DFT results

According to r²SCAN, P_O in bixbyite Sc₂O₃ has a nearest-neighbour P–Sc distance, charge state -1 of 2.31 angstrom and an off-center distance of the P dopant, charge state -1 of 0.43 angstrom.